DFT results

## orthorhombic CsNO3 (cesium nitrate) (space group Pmmn), +2% biaxial strain in the (100) plane
DFT (r2SCAN) results
largest N–ligand distance in the first coordination shell: 1.258 Å
lattice strain perpendicular to the (100) planes: -1.366 %

## rhombohedral Ir2Cu2Ni (space group R-3m), on the lattice of Ir2Cu2Pd
HSE03 results
theoretical energy band gap: 0.0 eV

## orthorhombic YHfB4 (space group Immm)
vdW-DF-cx results
N(E) within ~0.2 eV of EF: 0.206 states/eV per atom

## monoclinic PbSn5Se6 (space group C2/m), +2.4% shear strain between [001] and [010]
PET-OMat-S (machine-learned potential) results
remark: without LO-TO splitting
maximum zone-center phonon frequency (no LO-TO splitting): 135 cm⁻¹

## cubic Ba2RhTaO6 (space group Fm-3m)
DFT (PBEsol) results
Poisson's ratio (Hill): 0.270
longitudinal acoustic velocity (polycrystalline average): 6.156 km s⁻¹
transverse sound velocity vt of the polycrystalline aggregate: 3.457 km s⁻¹
ΘD (elastic): 486.9 K

## monoclinic ordered MgSi0.5Ge0.5O3 (space group C2/m)
hybrid DFT (HSE06) results
highest zone-center phonon frequency of the computed cell: 801.9 cm⁻¹
E_mix (ref. MgSiO3 and MgGeO3, both Cmcm): 9.499 meV/atom

## cubic RhSi2 (space group Fm-3m)
hybrid DFT (HSE06) results
lowest zone-center optical phonon frequency (negative if imaginary): 281.7 cm⁻¹

## cubic Cr7Ge (space group Pm-3)
hybrid DFT (HSE06) results
remark: without LO-TO splitting
maximum zone-center phonon frequency (no LO-TO splitting): 337 cm⁻¹